Task: estimate the PBE+D3(BJ) result for a sheet of tetragonal BiOCl (space group P4/nmm) (2 layers).
Answer: VBM depth below vacuum 7.5 eV